[HSE06] Na2Li2MgZnTe4 in Cm: minimum first-shell coordination distance d_min of Na = 3.121 Å, largest Na–ligand distance in the first coordination shell = 3.641 Å
[r²SCAN] Na2LiCa6N3Se3 in C2/m: minimum first-shell coordination distance d_min of Na = 2.285 Å, largest Na–ligand distance in the first coordination shell = 2.326 Å